Calculated properties

crystal  symmetry  system  functional  result
LuAlCl6  C2, no. 5  -  PET-OMAD-S+D3(BJ) (machine-learned potential)  minimum optical phonon frequency ω_min at the Γ point (imaginary modes negative) 47.57 1/cm
Fe2NiPd  P4/nmm, no. 129  -  r2SCAN  minimum optical phonon frequency ω_min at the Γ point (imaginary modes negative) -54.94 1/cm
Au3Ag7  C2/m, no. 12  -  PBEsol  minimum optical phonon frequency ω_min at the Γ point (imaginary modes negative) 57.13 1/cm
Ir2Pt7  P-31m, no. 162  -  PBEsol  minimum optical phonon frequency ω_min at the Γ point (imaginary modes negative) 78.87 1/cm
HfAlN  P4/nmm  -  PBEsol  minimum optical phonon frequency ω_min at the Γ point (imaginary modes negative) 116.5 1/cm
Ni4BPb  P4/mmm, no. 123  -  optB88-vdW  minimum optical phonon frequency ω_min at the Γ point (imaginary modes negative) 79.61 1/cm
Zr2Co2Ni  Immm, no. 71  -  MACE-MPA-0 (machine-learned potential)  minimum optical phonon frequency ω_min at the Γ point (imaginary modes negative) 109.8 1/cm
Cu2Au3Sb  Cmmm, no. 65  -  PBEsol  minimum optical phonon frequency ω_min at the Γ point (imaginary modes negative) 36.34 1/cm
TiTaMoCo  Imm2, no. 44  -  PBEsol  minimum optical phonon frequency ω_min at the Γ point (imaginary modes negative) 137.0 1/cm
K2InYI6  R3, no. 146  -  PET-OMAD-S (machine-learned potential)  minimum optical phonon frequency ω_min at the Γ point (imaginary modes negative) 29.35 1/cm
Li3TaSe4  I-42m  -  PET-OMAD-S (machine-learned potential)  minimum optical phonon frequency ω_min at the Γ point (imaginary modes negative) 35.52 1/cm
LaFe2Si  P63/mmc, no. 194  -  PBEsol  minimum optical phonon frequency ω_min at the Γ point (imaginary modes negative) 45.48 1/cm
C4H10N2O4  P212121, no. 19  P = 2 GPa  HSE06+D3(BJ)  minimum optical phonon frequency ω_min at the Γ point (imaginary modes negative) 54.34 1/cm
Sr2AuAsO6  C2/m, no. 12  -  PBEsol  minimum optical phonon frequency ω_min at the Γ point (imaginary modes negative) 117.8 1/cm; mean clamped-ion dielectric constant 5.429; polarization-averaged long-wavelength refractive index 2.330
Sc5Ga4  C2/m, no. 12  -  HSE06  minimum optical phonon frequency ω_min at the Γ point (imaginary modes negative) 83.21 1/cm
C10H6N2O4  P-1, no. 2  -  rVV10  minimum optical phonon frequency ω_min at the Γ point (imaginary modes negative) 42.57 1/cm